Q: What does r2SCAN shifted to the HSE06 gap+SOC give for orthorhombic Fr1 I5 K4 (space group Immm)?
A: The energy at which direct absorption first reaches 1 per micrometre is 4.52 eV, the theoretical absorption onset relative to the band gap is 0.03 eV, the energy at which direct absorption first reaches 10 per micrometre is 5.46 eV, the direct-transition absorption coefficient α(589 nm) is 0.00 per μm and the ideal solar conversion efficiency of a 0.5 micron thick PV cell without phonon-assisted absorption is 0.0 %.

Q: What does DFT-r2SCAN give for orthorhombic Rh3 Sr2 (space group Cmce)?
A: The reflectance at 450 nm is 53 %, the reflectance at 550 nm is 55 %, the reflectance at 633 nm is 54 % and the reflectance at 650 nm is 55 %.

Task: estimate the DFT-r2SCAN result for monoclinic Cl5 Gd3 O6 Si2 (space group C2/m).
Answer: relative change in magnetic moment per unit volumetric strain, (dM/M)/(dV/V) 0.01 and bulk modulus B 52.6 GPa

Q: What does r2SCAN+rVV10 give for tetragonal TlSe?
A: The VB1–VB2 splitting is 1.03 eV.